Calculated properties

compound, space group, theory, Fröhlich coupling α of the holes, binding of the holes' large polaron [meV], mass of the holes' large polaron [mₑ], mean energy of the longitudinal polar phonons [meV], electronic permittivity behind the polarons, static permittivity behind the polarons
LiTlZnSe2 (lithium thallium zinc selenide), #156, r²SCAN, 1.45, 26.4, 0.422, 18, 6.96, 15.5